Computed values

compound  symmetry  system  theory  remark  result  measured
wurtzite zinc(II) oxide  P6_3mc, hexagonal  V_Zn[0] center, 36-atom host supercell  vdW-DF-C09  doubtful: the moment doesn't fit the electron count, so bands are partly filled on this k-mesh  total spin moment ms of the cell 1.824 μB; largest atomic spin magnetic moment 0.269 μB  -
CuAl  -  film with its surfaces parallel to the (10-10) planes, approximately 7 Å thick, {211} in cubic notation  DFT-PBE  -  workfunction 4.25 eV  -
CuNiCo4  Cm, monoclinic  -  rSCAN  doubtful: it includes the strain energy of another functional's geometry  formation energy 0.06 eV atom⁻¹  -
4H-tin(IV) sulfide  -  2D form, 3 layers thick  PBE+D3(BJ)  -  ionisation energy 6.66 eV  SnS2 (P-3m1): ionisation energy = 6.54 eV